First-principles data

* unsupported 5-cation-layer Hf₀.₅Zr₀.₅O₂ (1̄11) slab cleaved from the monoclinic P21/c phase, Hf and Zr on alternate atomic planes, top and bottom surfaces each with 4 × (2 F in place of one O) per 44 Å² cell: r2SCAN+rVV10 (remark: not checked against measurements; the k-mesh can miss a band edge) χ (from bulk CBM, face with higher E_vac) 5.65 eV, depth of the bulk conduction band minimum below vacuum on the lower-vacuum-level side 5.60 eV
* freestanding (100)-oriented antipolar Pbca ZrO₂ thin film with a thickness of 6 cation layers, indexed to lattice parameters 10.1, 5.3 and 5.1 Å, peroxo groups on both faces, from 2 added O per 27 Å² cell on each: r2SCAN+rVV10 (remark: not checked against measurements; the k-mesh can miss a band edge) electron affinity (EA) based on the bulk conduction band edge, averaged over the top and bottom surfaces 5.08 eV
* unsupported 8-cation-layer HfO₂ (100) slab cleaved from the tetragonal P42/nmc phase, planes indexed using lattice constants 3.6, 3.6, 5.2 Å, surface oxygen replaced by NH, 3 on each face of the 37 Å² cell: HSE06 on r2SCAN+rVV10 geometries (remark: not checked against measurements; it may have no barrier to the lower form; sensitive to the arrangement of H; only metastable; the k-mesh can miss a band edge) electron affinity (EA) based on the bulk conduction band edge, averaged over the top and bottom surfaces -0.20 eV